Computed values

Q: What does harmonic transition-state theory on rev-vdW-DF2 give for the reaction CH3NCCH2* → CH3NCCH* + H* on Al-terminated RuAl(100) (remark: this method missed its lab check on barriers)?
A: The log10 of the forward rate coefficient in s⁻¹ at 200 °C is -0.8, the log10 of the forward rate coefficient in s⁻¹ at 300 °C is 1.7, the log10 of the forward rate coefficient in s⁻¹ at 400 °C is 3.5, the log10 of the reverse rate constant in s⁻¹ at 300 °C, per site at unit coverages is 6.0 and the log10 of the fraction of gas-phase collisions with the surface that lead to reaction at 300 °C is 0.0.

Task: estimate the r2SCAN+rVV10 result for SiMe3F adsorbed on Si(100)-(2×1), with one Cl on each dimer atom (not dissociated, surface concentration 0.85E14 cm-2) (remark: not checked against measurements).
Answer: adsorption energy, defined as E(adsorbate/surface) − E(surface) − E(free adsorbate) -0.28 eV

Q: What does r2SCAN+rVV10//rev-vdW-DF2 give for SiH4 adsorbed on Ni-terminated δ-Ni2Si(100) (axes b < a < c) (remark: the same calculation in rev-vdW-DF2 missed its lab check on binding energies)?
A: The Gibbs free energy change on adsorption (harmonic) at 200 °C and 10 Pa is -0.89 eV, the Gibbs free energy change on adsorption (harmonic) at 300 °C and 10 Pa is -0.66 eV and the Gibbs free energy change on adsorption (harmonic) at 400 °C and 10 Pa is -0.43 eV.

Q: What does harmonic transition-state theory on rev-vdW-DF2 give for the reaction Ru(cod)(CO)3* → Ru(cod)(CO)2* + CO* on Ru(0001) (cod: 1,5-cyclooctadiene) (remark: this method missed its lab check on barriers; the saddle is mainly another motion than the bond's breaking)?
A: The log10 of the reverse rate constant in s⁻¹ at 300 °C, per site at unit coverages is 7.8 and the log10 of the fraction of gas-phase collisions with the surface that lead to reaction at 300 °C is 0.0.